When InScYN3 (space group P3m1, no. 156) is calculated with SevenNet-l3i5 (machine-learned potential), the G_VRH is 88.57 GPa, the Young's modulus E in the Hill approximation is 228.3 GPa, the elastic modulus C11 is 319.5 GPa, the elastic modulus C12 is 128.8 GPa, the elastic modulus C13 is 106.4 GPa and the elastic modulus C33 is 300.4 GPa. When InAlN2 (space group R3m) is calculated with r²SCAN, the calculated minimum vertical band gap is 1.247 eV. In the lab, Al0.5In0.5N (alloy, wurtzite, P63mc) shows an optical gap of 2.56 eV (film, sputtered on sapphire, degenerate n-type 10^20-10^21 cm-3, Burstein-Moss shifted). When SnGe2Si3N8 (space group C2, no. 5) (-0.8% (001) biaxial strain) is calculated with r²SCAN, the mean atomic volume is 10.9 Å³ per atom. When AlGaIn2S6 (space group P-6m2, no. 187) (pressure: 0.5 GPa) is calculated with GLLB-SC, the electron band mass is 0.19 m₀. We ran rev-vdW-DF2 on SnSSe (space group P63mc, no. 186) and found that its mean atomic volume is 24.3 Å³ per atom. We ran rev-vdW-DF2 on Nb2LiNaO6 (space group R3, no. 146) (+1.2% (0001) biaxial strain) and found that its calculated minimum vertical band gap is 3.168 eV. When NaSbTe2 (space group P3m1, no. 156) is calculated with GGA-PBEsol, the cell parameter a is 5.200 Å, the c is 6.510 Å, the theoretical density is 4.356 g/cm^3, the average nearest-neighbor distance ⟨dNN⟩ is 2.881 Å and the shortest interatomic distance involving Na is 3.003 Å. In experiments on NaSbTe2 (cubic, Fm-3m), the density is 5.24 g/cm³ (calculated from lattice parameters; quenched, metastable). We ran GGA-PBE on V2NbHfO8 (space group C2/m, no. 12) (NSP calculation) and found that its cell parameter a is 9.430 Å, its length of lattice vector b is 6.057 Å, its c is 4.710 Å, its theoretical density is 6.188 g/cm^3 and its average nearest-neighbor distance ⟨dNN⟩ is 1.984 Å. We ran LDA (VWN) on CoMn2AuO4 (space group Pmmm, no. 47) and found that its electronic density of states near the Fermi level (within about 0.2 eV) is 0.413 states/eV per atom, its degree of spin polarisation around EF is 26.16 % and its largest single-site spin moment (m_max) is 3.958 Bohr magnetons. When Ge3Si3N8 (space group Pm, no. 6) (+1.5% (100) biaxial strain) is calculated with GGA-PBE, the longest Ge–X distance (X = first-shell neighbor) is 1.882 Å and the lattice strain Δd/d0 of the (100) planes is -1.180 %. We ran PET-OMAD-S (machine-learned potential) on Pt4Si3Ge (space group Pm, no. 6) ((001) biaxial strain, ε∥ = +3%, ε⊥ = 0) and found that its energy difference ΔE with respect to the unstrained lattice is 30.68 meV per atom and its average in-plane stress (σxx + σyy)/2 (tensile > 0) is 9.883 GPa. When bismuth(III) telluride (space group R-3m, no. 166) (+1.6% (0001) biaxial strain) is calculated with HSE06@PBE, the calculated VBM–CBM gap is 0.44 eV. When unstrained Bi2Te3 (R-3m) is measured, the band gap is 0.15 eV (300 K). We ran GGA-PBE on Mg6S3Se2Te (space group P4/mmm, no. 123) and found that its theoretical density is 3.571 g/cm^3, its average nearest-neighbor distance ⟨dNN⟩ is 2.662 Å, its cell parameter a is 3.878 Å, its c is 16.32 Å and its average distance from the Mg site to its 6 nearest neighbors is 2.735 Å. When Ti8CN3 (space group P2/m, no. 10) is calculated with PET-MAD-S 1.6 (machine-learned potential), the mean atomic volume is 12.5 Å³ per atom. We ran SevenNet-l3i5 (machine-learned potential) on MgNaSb (space group P4/nmm, no. 129) (-1.2% (001) biaxial strain) (remark: without LO-TO splitting) and found that its top zone-centre optical mode is 224 cm^-1. We ran PET-OMAD-S (machine-learned potential) on PbSi2CGe2 (space group P3m1, no. 156) and found that its E_form is 0.26 eV/atom. We ran r2SCAN+rVV10 on WSTe (space group R3m) (remark: doubtful: it includes the strain energy of another functional's geometry) and found that its E_form is -0.45 eV/atom. We ran r2SCAN+rVV10 on indium oxyfluoride (space group Fddd, no. 70) ([100]–[010] shear strain: +6.75%) and found that its lowest zone-center optical phonon frequency (negative if imaginary) is -45.07 cm^-1. When RuHfSr2O6 (space group I4/m, no. 87) (at the lattice parameters of Sr2TiRuO6) is calculated with optB86b-vdW, the electronic density of states near the Fermi level (within about 0.2 eV) is 0.263 states/eV per atom, the degree of spin polarisation around EF is -84.19 % and the largest single-site spin moment (m_max) is 1.365 Bohr magnetons. We ran GGA-PBEsol on In3AsSb2 (space group Imm2, no. 44) (ε_[100] = +0.75%, uniaxial) and found that its calculated VBM–CBM gap is 0.00 eV. When ZnCoSiO4 (space group Imma, no. 74) (+2% (100) biaxial strain) is calculated with GGA-PBEsol, the longest Co–X distance (X = first-shell neighbor) is 2.060 Å and the lattice strain Δd/d0 of the (100) planes is -1.314 %. When SrBiO2Cl (space group Cmcm) (on the lattice of SrBiO2Br) is calculated with PET-OMat-S+D3(BJ) (machine-learned potential), the bulk elastic modulus is 37 GPa. We ran GGA-PBEsol on Cu3AuGe4 (space group P2/m, no. 10) and found that its electronic density of states near the Fermi level (within about 0.2 eV) is 0.332 states/eV per atom. When Ge2Sb2STe4 (space group R3m, no. 160) is calculated with r2SCAN+rVV10, the calculated VBM–CBM gap is 0.43 eV.